Computed values

At the HSE06 level, monoclinic Cs2Rb2Sb2O5 (space group Cm) shows a calculated bandgap of 3.91 eV.
According to r²SCAN, orthorhombic LaGaAl (space group Pnma) has a mean Bader atomic volume of lanthanum of 24.4 Å³, a mean Bader atomic volume of gallium of 27.9 Å³ and a mean Bader atomic volume of aluminum of 18.2 Å³.
According to r²SCAN, rhombohedral PdAl4Si (space group R-3m) has a B0 of 99 GPa.
At the r2SCAN+rVV10 level, CsPb3Cl7 (space group C2/m) shows an electron effective mass mn* (density of states) of 1.3 mₑ, an effective density of states at the conduction band edge at 300 K of 3.6e+19 per cm³, a CB1–CB2 separation of 0.57 eV, a hole mass of 1.8 mₑ, a mdh* of 5.1 mₑ and an effective density of states for holes at T = 300 K of 2.9e+20 per cm³.
According to r²SCAN, zircon-type LuPO4 (space group I41/amd) has an electric field gradient (EFG) Vzz at oxygen nuclei of 9.13 ×10²¹ V/m², a η of the EFG at O of 0.19, an unsigned quadrupole coupling constant (QCC) of O of 5.65 MHz and a maximum oxygen nuclear quadrupole resonance (NQR) frequency of 1.68 MHz.
At the r2SCAN shifted to the HSE06 gap level, monoclinic PbVO2(PO4) (space group P21/c) shows a refractive index at 35° from [001] at a wavelength of 589 nm of 2.08, a refractive index for 589 nm light polarised at an angle of 36° to the a-axis of 2.19 and a refractive index along the b axis at 589 nm of 2.26.
At the r2SCAN+rVV10 shifted to the HSE06 gap level, rhombohedral SiAsSe3 (space group R-3) shows a refractive index at 589 nm (E ⊥ c) of 3.62 and a refractive index n in the crystallographic c direction at λ = 589 nm of 3.22.
According to r2SCAN shifted to the HSE06 gap, SrCaSn (space group Pnma) has a refractive index na at 589 nm of 4.20, a refractive index along the b axis at 589 nm of 3.38 and a refractive index n in the crystallographic c direction at λ = 589 nm of 4.26.
According to r²SCAN, tetragonal Ni2VGa (space group I4/mmm) has a mean Bader atomic volume of nickel of 12.7 Å³, a mean Bader atomic volume of vanadium of 9.8 Å³ and a mean Bader atomic volume of gallium of 12.6 Å³.
According to r2SCAN+rVV10, monoclinic KAuGeS3 (space group P21/c) has an energy separation ΔE to the next valence band of 0.00 eV.
According to r2SCAN+rVV10, monoclinic Tl2Ca3Br8 (space group C2/m) has an electron effective mass at 24° from the normal to the ab plane of 0.55 mₑ, an electron effective mass me* along the b direction of 0.61 mₑ and an electron effective mass me* at 3° to [10−1] of 1.4 mₑ.
According to r²SCAN, tetragonal Nb2Co2AlSb (space group I-42d) has a ∂Eg/∂p of -0.5 meV/GPa, a calculated ∂Eg/∂(ln V) of 0.09 eV, a calculated volume deformation potential of the minimum direct band gap of 0.05 eV and a bulk modulus under hydrostatic loading of 173 GPa.
According to r²SCAN, tetragonal Ni15Al4Sn (space group P4/mmm) has a product of resistivity and electron mean free path along the least favourable axis of 23.9 ×10⁻¹⁶ Ω m² and a degree of spin polarization of the current of 18 %.
At the r2SCAN+rVV10 level, triclinic C18H10Cl2N4O4 (space group P-1) shows an avg. Bader charge (C) of 0.50 e, an avg. Bader charge (H) of 0.11 e, an avg. Bader charge (O) of -1.14 e, an avg. Bader charge (N) of -1.28 e and an avg. Bader charge (Cl) of -0.24 e.
At the r²SCAN level, TiNi4Ga (space group C2/m) shows a single-crystal elastic constant C44 of 98.5 GPa, a single-crystal elastic constant C55 of 63.0 GPa, a single-crystal elastic constant C66 of 109 GPa, a single-crystal elastic constant C15 of 21.0 GPa, a single-crystal elastic constant C25 of 11.4 GPa and a single-crystal elastic constant C35 of -33.3 GPa.
At the r²SCAN level, orthorhombic Fe6RhPt5 (space group Immm) shows a Rh magnetic moment of 0.80 μB.